First-principles data

According to PW91, Li4H3O3I (P2_1/m) has a bulk modulus K of 20 GPa.

At the PET-OMat-S (machine-learned potential) level, Al2In3BN6 (P31m) shows a bulk modulus K of 160 GPa.

According to DFT (PBE), CaGe2 (P-3m1) has a bulk modulus K of 50 GPa.

According to MACE-MPA-0 (machine-learned potential), AgCu2Al (R3m) has a bulk modulus K of 101 GPa.

At the SevenNet-l3i5 (machine-learned potential) level, AlYSc2O6 (R3) shows a bulk modulus K of 162 GPa.

According to DFT (PBEsol), ordered GaAs0.5Sb0.5 (P-4m2) (in the unit cell of In2AsSb) has a bulk modulus K of 21 GPa.

At the MACE-MPA-0 (machine-learned potential) level, Sr2PbTiO6 (P4/mmm) shows a bulk modulus K of 136 GPa.

According to MACE-MPA-0 (machine-learned potential), Nb2YKO6 (P4/mmm) has a bulk modulus K of 177 GPa.

According to PET-OMAD-S (machine-learned potential), Y2InAlN4 (P2/m) has a bulk modulus K of 180 GPa.

As measured, unstrained BaSe (NaCl type, Fm-3m) has a bulk modulus of 36 GPa (mean cation polyhedral modulus, equals crystal's by symmetry). According to DFT (PBE), BaSe (Fm-3m) (on the lattice of BaTe) has a bulk modulus K of 15 GPa.

At the SevenNet-0 (machine-learned potential) level, FeRe2B2 (P4/mbm) (remark: doubtful: it relaxed to a cell whose proportions differ from the given one's by over 8%) shows a bulk modulus K of 546 GPa.

At the vdW-DF-cx level, MgCdSe2 (R-3m) (on the lattice of MgZnSe2) shows a bulk modulus K of 100 GPa.

According to PBE+D3(BJ), BiAsSe2Te (R3m) has a bulk modulus K of 43 GPa.

According to DFT (PBE), Ga2NP (P3m1) has a bulk modulus K of 101 GPa.

At the DFT (PBEsol) level, NbZr3C4 (Pm-3m) shows a bulk modulus K of 256 GPa.

According to MACE-MPA-0 (machine-learned potential), SnPb6Se7 (I4/mmm) has a bulk modulus K of 44 GPa.

According to SevenNet-l3i5 (machine-learned potential), Th2Al (I4/mcm) has a bulk modulus K of 72 GPa.

According to PET-OMat-S (machine-learned potential), AgIrMoW (Pmm2) has a bulk modulus K of 244 GPa.

According to MACE-MPA-0 (machine-learned potential), zinc metastannate (C2/m) has a bulk modulus K of 112 GPa.

At the PET-OMAD-S (machine-learned potential) level, Nb2SiC (P4/mmm) shows a bulk modulus K of 207 GPa.

In experiments on Pt (Fm-3m), the bulk modulus is 278 GPa (compressibility). At the DFT (PBE) level, fcc platinum shows a bulk modulus K of 243 GPa.

Measurements on ZnS (F-43m) find a bulk modulus of 77.1 GPa (sphalerite, 298 K, adiabatic). According to PET-OMat-S (machine-learned potential), cubic zinc(II) sulfide has a bulk modulus K of 69 GPa.

At the PET-OMat-S (machine-learned potential) level, ordered Hg0.4Mg0.6S0.4Se0.6 (R3m) shows a bulk modulus K of 46 GPa.

According to PET-OMat-S (machine-learned potential), ordered Zn0.4Cd0.6S0.8Te0.2 (I-4m2) has a bulk modulus K of 53 GPa.